We ran ωB97M-V with measured sublimation enthalpies on the reaction MoCp(CO)2(NO)(g) + 6 O2(g) → Mo(s) + 7 CO2(g) + 5/2 H2(g) + NO(g) (remark: this method missed its lab check) and found that its reaction enthalpy ΔH at T = 298 K is -25.46 eV. When the reaction 3 MoH2Cp2(g) + 1/3 Si3H8(g) → Mo3Si(s) + 6 CpH(g) + 4/3 H2(g) is calculated with CCSD(T) with measured sublimation enthalpies and rev-vdW-DF2's formation energy of the solid, the reaction enthalpy ΔH at T = 298 K is -1.77 eV. When the reaction Ir(acac)(CO)2(g) + 10 H2O(g) → Ir(s) + 7 CO2(g) + 27/2 H2(g) (acac: acetylacetonate) is calculated with ωB97M(2) with measured sublimation enthalpies (remark: the same calculation in ωB97M-V missed its lab check), the reaction enthalpy ΔH at T = 298 K is 3.96 eV. When the reaction Ru(MeCp)2(g) + 12 O2(g) → Ru(s) + 12 CO2(g) + 7 H2(g) is calculated with CCSD(T) with measured sublimation enthalpies, the reaction enthalpy ΔH at T = 298 K is -50.70 eV. When the reaction Co(iPr-amd)2(g) + AlH(CH3)2(g) → CoAl(s) + 2 CH3CN(g) + 5 C2H4(g) + 2 HCN(g) + 5/2 H2(g) + 2 CH4(g) (iPr-amd: N,N'-diisopropylacetamidinate) is calculated with ωB97M(2) with measured sublimation enthalpies and rev-vdW-DF2's formation energy of the solid (remark: the same calculation in ωB97M-V missed its lab check), the reaction enthalpy ΔH at T = 298 K is 5.98 eV. When the reaction 3 IrH(PF3)4(g) + 5 SiH4(g) → Ir3Si5(s) + 12 PF3(g) + 23/2 H2(g) is calculated with ωB97M(2) with measured sublimation enthalpies and rev-vdW-DF2's formation energy of the solid (remark: the same calculation in ωB97M-V missed its lab check), the reaction enthalpy ΔH at T = 298 K is 3.50 eV. When the reaction NiCp(NO)(g) + 7/2 SiH2I2(g) → NiSi2(s) + CpH(g) + 3/2 SiI2(g) + 1/2 N2(g) + H2O(g) + 4 HI(g) is calculated with ωB97M(2) with measured sublimation enthalpies and rev-vdW-DF2's formation energy of the solid (remark: the same calculation in ωB97M-V missed its lab check), the reaction enthalpy ΔH at T = 298 K is 1.22 eV. When the reaction 2 Co(iPr-dad)2(g) + 9 AlH3(N(CH3)3)(g) → Co2Al9(s) + 9 N(CH3)3(g) + 12 C2H4(g) + 8 HCN(g) + 35/2 H2(g) (iPr-dad: 1,4-diisopropyl-1,4-diazabutadiene) is calculated with ωB97M(2) with measured sublimation enthalpies and rev-vdW-DF2's formation energy of the solid (remark: the same calculation in ωB97M-V missed its lab check), the reaction enthalpy ΔH at T = 298 K is 16.31 eV.